First-principles data

ordered Mg$_{3}$Ga$_{0.5}$Al$_{0.5}$ (space group P4/mmm) by DFT-HSE06 => theoretical energy gap 0.00 eV
BiGaSeO$_{6}$ (space group P312) by DFT-PBEsol => compression modulus 152 GPa
Cs$_{2}$HfClBr$_{5}$ (space group I4mm) by DFT-HSE06 => theoretical energy gap 4.49 eV
La$_{2}$Ir$_{3}$RhGe$_{4}$ (space group P$\bar{4}$m2), at 5 GPa by DFT-r2SCAN => unit-cell parameter a 4.253 Å, c 10.04 Å, D$_{calc}$ 11.41 g/cm³, average nearest-neighbor distance ⟨d$_{NN}$⟩ 2.617 Å
ReIr$_{3}$ (space group P6$_{3}$/mmc) by PET-OMat-S (machine-learned potential) => volume per atom 14.6 Å^3/atom
Ag$_{2}$CuAl$_{6}$ (space group Immm) by MACE-MPA-0 (machine-learned potential) => volume per atom 18.1 Å^3/atom
In$_{4}$SnSb$_{2}$Se (space group Ama2) by PET-OMAD-S (machine-learned potential) => compression modulus 40 GPa
CoAu$_{6}$Al (space group P4/mmm) by TASK (remark: not the ground state) => density of states N(E) averaged over approximately E$_{F}$ ± 0.4 eV 0.334 states/eV per atom, largest atomic spin magnetic moment 2.148 μB
Mg$_{2}$SnCdSe$_{4}$ (space group C2/m), +1.5% (010) biaxial strain, out-of-plane dimension fixed by AK13 => theoretical energy gap 1.06 eV
CaPb2Hf3O9 (space group Cmmm) by DFT-HSE06 => D$_{calc}$ 9.121 g/cm³, average nearest-neighbor distance ⟨d$_{NN}$⟩ 2.180 Å, unit-cell parameter a 5.804 Å, lattice parameter b 17.39 Å, c 4.091 Å, average Ca-site bond length (12 nearest neighbors) 2.854 Å
YbNbO4 (space group I41/amd) by DFT-PBEsol => compression modulus 147 GPa
ZnCu$_{2}$O$_{3}$ (space group Cmmm) by DFT-PBEsol => frequency of the lowest Γ-point optical mode (negative values denote imaginary frequencies) -268.3 cm^-1
BiF$_{3}$ (space group P6$_{3}$/mmc), at 5 GPa by DFT-PBEsol => median optical excitation energy 7.718 eV
ScTiNO$_{2}$ (space group Imma) by MACE-MPA-0 (machine-learned potential) (remark: without LO-TO splitting) => highest-frequency Γ mode without LO–TO splitting 724 cm^-1
orthorhombic SrSnO$_{3}$ (space group Pnma) by DFT-PBEsol => hole effective mass (harmonic mean over directions) 1.973 m₀
Ga2SSeTe (space group Pm) by HSE06+D3(BJ) => theoretical energy gap 1.10 eV